Computed values

Task: estimate the PBEsol result for LiCuIn4AsPS4 (space group Pmn2_1).
Answer: atomic volume 23.2 A^3/atom

Q: What does HSE06 give for a vanadium-on-germanium substitution in Ti4Co7Ge6 (titanium cobalt germanide) (space group Im-3m) (site fraction 1/12)?
A: The N(E) within ~0.4 eV of E_F is 0.304 states/eV per atom.

Q: What does LDA give for Al substituting for Ta in TaS2 (space group R-3m) (1 in 8) (remark: doubtful: it includes the strain energy of another functional's geometry)?
A: The substitutional energy is 0.90 eV.

Task: estimate the HSE06 result for Ta4CN3 (space group P-6m2).
Answer: N(E) within ~0.2 eV of E_F 0.260 states/eV per atom

Task: estimate the PBEsol result for the (010) surface of RbLiCd3O4 (space group Cm) (7.3 Å film).
Answer: CBM depth below vacuum 3.66 eV

Q: What does LDA give for intermetallic Y3Co2Al9 (space group C2/m)?
A: The N(E) within ~0.4 eV of E_F is 0.439 states/eV per atom.

Q: What does PBEsol give for Sn3Si3Ge8 (space group Cm)?
A: The atomic volume is 24.5 A^3/atom.

Q: What does HSE12s give for the (010) surface of InGaNAs (space group Cm) (5.5 Å film)?
A: The calculated bandgap is 1.04 eV.

Q: What does r2SCAN give for MgCd3Cu6Si2 (space group P3m1)?
A: The E_f is -0.07 eV/atom.

Task: estimate the BLYP result for intermetallic ZrTa2Ir9 (space group P4/mmm).
Answer: N(E) within ~0.4 eV of E_F 0.496 states/eV per atom

Q: What does PET-OMat-S (machine-learned potential) give for intermetallic Ta2Co3 (space group Fdd2)?
A: The E_f is -0.20 eV/atom.

Q: What does mBEEF give for intermetallic MgMnAu2 (110) (space group P4/mmm) (9.1 Å thick film)?
A: The electron work function is 4.35 eV.

Task: estimate the HSE06 result for the (001) surface of HfRhAs (space group Pnma) (11.3 Å film).
Answer: electron work function 3.96 eV

Task: estimate the r2SCAN+rVV10 result for intermetallic FePt2 (10-10) (space group P-62m) (12.7 Å thick film).
Answer: electron work function 5.13 eV

Task: estimate the LDA result for Br substituting for Te (site 3 of 6) in WMoSTe3 (space group Pm) (1 in 12).
Answer: N(E) within ~0.4 eV of E_F 0.352 states/eV per atom

Task: estimate the TM result for a neutral H interstitial in Sc6RuBi2 (space group P-62m) (27-atom cell, from the pure elements) (remark: doubtful: it includes the strain energy of another functional's geometry).
Answer: energy of formation -0.84 eV

Task: estimate the BEEF-vdW result for intermetallic Ti6CuAlGa (space group P-6).
Answer: N(E) within ~0.4 eV of E_F 1.181 states/eV per atom and ΔE_mix vs. P-62m Ti6CuGa2 and P-62m Ti6CuAl2 0.128 meV/atom

Q: What does r2SCAN give for intermetallic MoRh4Pt4 (100) (space group I4/mmm) (16.3 Å thick film)?
A: The electron work function is 5.13 eV.

Task: estimate the MACE-MPA-0 (machine-learned potential) result for La2CuPd5Ni4 (space group Cmmm).
Answer: Debye temperature (elastic) 301.7 K

Q: What does r2SCAN+SOC give for Ga_{Al} (site 2 of 3) in intermetallic TaIr4Al5 (space group P4/mmm) (site fraction 1/20) (remark: doubtful: it includes the strain energy of another functional's geometry)?
A: The substitutional energy is 0.70 eV.

Q: What does r2SCAN give for Al_{Zn} in intermetallic CaZn (space group R-3m) (site fraction 1/14)?
A: The unit-cell edge length a is 4.382 Å, the lattice constant c is 20.97 Å, the avg. dopant–NN distance (3 neighbors) is 2.537 Å and the relative variation of the volume per atom is 0.387 %.

Task: estimate the r2SCAN result for the (001) surface of MnFeB3 (manganese iron boride) (space group Cmcm) (8.8 Å thick film).
Answer: net spin moment 0.83 Bohr magnetons per atom

Task: estimate the r2SCAN result for a (110)-cut slab of intermetallic Ti2WRh (thickness ≈ 9 Å, Hf substituted for the outermost Ti).
Answer: N(E) within ~0.2 eV of E_F 0.907 states/eV per atom

Q: What does LDA give for the (010) surface of Cu2GeSeTe2 (space group Imm2) (12.3 Å film)?
A: The calculated bandgap is 0.00 eV.

Q: What does PBEsol give for intermetallic Au3Cu (space group Pmmn)?
A: The calculated bandgap is 0.00 eV.
In the lab, Au3Cu (ordered L1_2, Pm-3m) shows a band gap of 0 eV (metallic, no gap).

Q: What does r2SCAN give for intermetallic SrMg2Rh2 (space group P4/mbm)?
A: The calculated bandgap is 0.00 eV.

Task: estimate the r2SCAN result for suredaite (PbSnS3).
Answer: atomic volume 24.4 A^3/atom

Task: estimate the r2SCAN result for Pt2Ni3Cu (space group P4/mmm) (remark: doubtful).
Answer: stiffness matrix element C44 134.0 GPa, Poisson's ratio (Voigt–Reuss–Hill average) 0.317, longitudinal sound speed in the polycrystalline material 4.875 km/s, polycrystalline transverse sound velocity 2.526 km/s and Debye temperature (elastic) 363.7 K

Q: What does r2SCAN give for intermetallic CoPd2Ni (11-20) (space group R3m) (4.0 Å thick film)?
A: The net spin moment is 0.91 Bohr magnetons per atom.

Task: estimate the LDA result for a two-dimensional structure of ScSbSe3 (space group R3m) (1 ML).
Answer: cleavage energy E_cl 0.30 J/m²

Q: What does LDA give for Si_{P} in TiP2O6F2 (space group P-3) (site fraction 1/6) (remark: doubtful: it includes the strain energy of another functional's geometry)?
A: The substitutional energy is 0.93 eV.

Q: What does PBEsol give for neutral Vac_{Mg} (site 1 of 3) in Mg6VCrO8 (magnesium vanadium chromium oxide) (space group P4/mmm) (32 atoms/cell)?
A: The N(E) within ~0.4 eV of E_F is 0.183 states/eV per atom, the degree of spin polarisation around E_F is -43.80 %, the net spin magnetisation per cell is 1.531 μ_B and the maximum spin magnetic moment on a single atom is 2.836 μ_B.